Computed values

## wurtzite gallium nitride, cadmium atom occupying a gallium lattice site, charge 0, spin 1/2, about Cs symmetry, nucleus: N with 3 Ga at 1.94 to 1.95 Å and 1 Cd at 2.26 Å, with the most spin
DD-PBE0 on HSE06 geometries results
isotropic ¹⁴N hyperfine coupling a: 16.9 MHz
axial ¹⁴N hyperfine coupling b (A∥ = a + 2b): 23.8 MHz
quadrupole coupling eQVzz/h of ¹⁴N: 3.15 MHz
net spin on the atom (in its Voronoi cell): 0.490 electrons